formula	system	method	remark	core-level Si 2p3/2 binding energy (from the vacuum level of the adsorbate-free surface, calibrated to one measured line) [eV]	core-level Si 2p3/2 binding-energy shift (relative to the substrate's own line) [eV]
Si(100)-(2×1), with one OH and one H on each dimer, and every OH on the same side of the row	surface Si atom (bonded to H and 2 Si, and to C of the adsorbate; 1.4 Å below the adsorbate-free surface's top heavy atom) beside reacted CO2 (inserted into a surface Si-Si bond), coverage 0.85 per nm²	HSE06 ΔSCF on r²SCAN+rVV10 geometries	other products may be lower	104.33	0.64